We ran SG4 on β-MoGe2 (I4/mmm) and found that its calculated band-gap energy is 0.0 eV. Experiment gives MoGe2 (phase not stated) a band gap of 0 eV (metallic, no gap). When ScRuCuSn (F-43m, no. 216) (on the lattice of ScCoCuSn) is calculated with DFT (PBEsol), the calculated band-gap energy is 0.0 eV.